Calculated properties

[r²SCAN on r²SCAN+rVV10 geometries] pristine (001) facet of m-HfO2, F atom (bonded to N, and to Hf of the surface) of intact adsorbed NF3, adsorbate coverage of 0.95 per nm² (remark: the surface is metastable, as it has a lower form; at best metastable, as a reacted form is lower; less sure, as electrons probably drifted into a level that the hole pulls down): Bader charge of F (with the core hole, counting its charge) = 0.08 e, adsorbate's gain of Bader electrons with the core hole (which overstates the charge transfer) = 0.33
[r²SCAN on r²SCAN+rVV10 geometries] hydroxylated anatase TiO2(001), with 4.7 terminal OH per nm², F atom (bonded to Mo; F-Mo 1.83 Å; one of 2 alike) of intact adsorbed MoF6, coverage 0.78 per nm² (remark: the real surface's full reconstruction is left out; at best metastable, as a reacted form is lower): Bader charge of F (ground state) = -0.52 e, Bader charge of F (with the core hole, counting its charge) = 0.07 e, adsorbate's gain of Bader electrons with the core hole (which overstates the charge transfer) = 0.33
[r²SCAN on r²SCAN+rVV10 geometries] clean β-Ga2O3(010) surface, F atom (in F4Mo; bonded to Mo, and to Ga of the surface; F-Mo 1.99 Å, F-surface Ga 1.94 Å) of reacted MoF6 (split into F4Mo (on Ga and O) and 2 × F (on Ga)), adsorbate coverage of 0.73 per nm² (remark: the surface is metastable, as it has a lower form; other products may be lower): Bader charge of F (ground state) = -0.68 e
[r²SCAN on r²SCAN+rVV10 geometries] bare, unpassivated NiSi(010) (space group No. 62, Pnma setting, b shortest), F atom (in F4Ta; bonded to Ta; one of 3 alike) of reacted TaF5 (split into F4Ta (on Si) and F (on Si)), adsorbate coverage of 0.89 per nm² (remark: the thin slab distorts; the surface is metastable, as it has a lower form; other products may be lower): Bader charge of F (ground state) = -0.68 e, Bader charge of F (with the core hole, counting its charge) = -0.01 e, adsorbate's gain of Bader electrons with the core hole (which overstates the charge transfer) = 0.73
[r2SCAN] CaF2 (space group Fm-3m, #225), O_F-F_i, charge 0, atom: F with 1 O at 1.48 Å and 3 Ca at 2.46 to 2.47 Å, part of the defect (remark: the ground state's spin is unsure): Bader charge of F (ground state) = -0.32 e, change in the Bader charge of F (from the perfect crystal) = 0.53 e
[r²SCAN on r²SCAN+rVV10 geometries] bare β-Si3N4(0001), F atom (bonded to N; one of 3 alike) of intact adsorbed NF3, coverage 0.67 per nm² (remark: the surface is metastable, as it has a lower form; at best metastable, as a reacted form is lower; less sure, as electrons probably drifted into a level that the hole pulls down): Bader charge of F (with the core hole, counting its charge) = 0.21 e, adsorbate's gain of Bader electrons with the core hole (which overstates the charge transfer) = 0.49
[r²SCAN on r²SCAN+rVV10 geometries] wurtzite ZnO(10-10) face after fluorination to 11.9 F atoms per nm², surface F atom (bonded to 3 Zn; 3.0 Å below the adsorbate-free surface's top heavy atom) beside reacted HF (split into F (on Zn) and H (on O)), adsorbate coverage of 0.75 per nm² (remark: the surface is metastable, as it has a lower form; other products may be lower): Bader charge of F (ground state) = -0.79 e, Bader charge of F (with the core hole, counting its charge) = -0.07 e
[r²SCAN on r²SCAN+rVV10 geometries] bare Ge(100) slab with p(2×2) dimer buckling, F atom (bonded to Ge of the surface; one of 2 alike) of the adsorbed product of the step WF5* → WF4* + F* (earlier: WF6 dissociates at its bond to F), adsorbate coverage of 0.78 per nm² (remark: the product may have lower forms; less sure, as electrons probably drifted into a level that the hole pulls down): Bader charge of F (with the core hole, counting its charge) = 0.00 e, adsorbate's gain of Bader electrons with the core hole (which overstates the charge transfer) = 0.20
[r²SCAN on r²SCAN+rVV10 geometries] clean AlN(10-10), F atom (bonded to C; F-C 1.33 Å) of intact adsorbed octafluorocyclobutane, adsorbate coverage of 1.08 per nm²: Bader charge of F (ground state) = -0.66 e
[r²SCAN on r²SCAN+rVV10 geometries] clean GaAs(110), F atom (in F3S, which has no bond to the surface; bonded to S; F-S 1.53 Å) of reacted SF6 (split into F3S (with no bond to the surface) and 3 × F (on Ga)), adsorbate coverage of 0.74 per nm² (remark: other products may be lower; less sure, as electrons probably drifted into a level that the hole pulls down; a charge-transfer final state, so the main line may lie higher): Bader charge of F (with the core hole, counting its charge) = 0.03 e, adsorbate's gain of Bader electrons with the core hole (which overstates the charge transfer) = 0.56
[r²SCAN on r²SCAN+rVV10 geometries] clean h-La2O3(0001) surface, F atom (bonded to 4 La of the surface) of reacted MoF6 (split into F5MoO (with O from the slab, on La) and F (on La)), adsorbate coverage of 0.83 per nm² (remark: other products may be lower; a little less sure, as it converged slowly): Bader charge of F (with the core hole, counting its charge) = -0.07 e, adsorbate's gain of Bader electrons with the core hole (which overstates the charge transfer) = 0.26